First-principles data

We ran Meep, on r2SCAN with the gap of HSE06 on orthorhombic AlGaNiO4 (space group Imma) (gap: HSE06, wavelength: 279, period: 113, width: 34, height: 169) and found that its wire-grid polarizer extinction ratio at 279 nm is 0.6 dB and its pass-axis transmittance of the wire grid at 279 nm is 98 %.